Calculated properties

Sc4Zr2Sn3C3 [C2/c]
functional: DFT (r2SCAN)
density of states at the Fermi level: 0.30 per eV per atom

Ni3Pt4Sb [I4/mmm]
functional: DFT (r2SCAN)
density of states at the Fermi level: 0.90 per eV per atom

PtRh₄Sr₂B₄ [Fmmm, #69]
functional: DFT (r2SCAN)
density of states at the Fermi level: 0.094 per eV per atom

Ca₂SrB₁₈ [P4/mmm, #123]
functional: DFT (r2SCAN)
density of states at the Fermi level: 0.013 per eV per atom